formula	symmetry	case	theory	strain normal to the (001) plane [%]
CaAgCoAs2	I-4m2, tetragonal	biaxially strained by -1.5% in the (001) plane	DFT-PBE	2.753
InPS4	I-4, tetragonal	biaxially strained by +1% in the (001) plane	DFT-PBE	-1.028
In5P4As	I-4m2	+1.5% biaxial strain in the (001) plane	DFT-PBE	-1.593
D022 NbAl3	-	biaxially strained by +0.75% in the (001) plane	DFT-PBEsol	-0.267
K2PdCl4	P4/mmm, tetragonal	biaxially strained by +1.5% in the (001) plane	DFT-r2SCAN	-0.933
Pb2NbZrO6	P4/mmm, tetragonal	biaxially strained by -4.5% in the (001) plane	DFT-PBE	3.556
Pt2Ru3	I4/mmm, tetragonal	biaxially strained by -0.8% in the (001) plane	DFT-PBE	0.754
LaMn2Si2	I4/mmm, tetragonal	biaxially strained by +1.5% in the (001) plane	DFT-PBEsol	-1.617
CrNbF6	I4/mmm	+3% biaxial strain in the (001) plane	DFT-r2SCAN	-1.207
Cu2CoMnO4	I-4m2, tetragonal	biaxially strained by +1% in the (001) plane	DFT-PBEsol	-1.360
Ba2ZrTiO6	P4/mmm, tetragonal	biaxially strained by -1.5% in the (001) plane	DFT-PBEsol	0.918
Sr2HfTiO6	P4mm, tetragonal	biaxially strained by +3% in the (001) plane	DFT-PBEsol	-1.855